## amorphous Ga2O3, O atom (bonded to 3 Ga at 1.82 to 1.99 Å) (the higher in coupling of 2 such), undefected host, quenched structure no. 8
HSE06 on r2SCAN geometries results
remark: such values missed their lab check; a learned potential made the glass
¹⁷O C_Q: 5.99 MHz

## gas-phase dissociative ionization e⁻ + WHEt5 → WEt5 + H⁺ + 2 e⁻
ωB97M-V//ωB97X-D3(BJ) results
remark: not checked against measurements
minimum energy thermochemically required for the reaction at 0 K: 15.59 eV

## amorphous mixed oxide of indium, gallium and zinc in the atomic proportions 5:1:6, O atom (bonded to 1 In and 3 Zn at 1.98 to 2.11 Å), undefected host, quenched structure no. 6
r²SCAN results
remark: such values missed their lab check; a learned potential made the glass
¹⁷O C_Q: -3.13 MHz
EFG asymmetry parameter η: 0.50

## transfer of one oxygen atom from HCOOH* to the surface, leaving CHOH*, on Rh(211) initially covered with 1.7 Cp rings/nm², slab area 1.78 × 10⁻¹⁴ cm² per cell
harmonic transition-state theory on rev-vdW-DF2 results
remark: this method missed its lab check on clean surfaces' barriers; the barrier may be too high, as the path starts above the reactants' lowest state; the search may have missed a lower arrangement of the layer; any barrier to entering the layer is left out
base-10 logarithm of the reaction probability per incident gas molecule at 300 °C, if not blocked by the layer: -5.6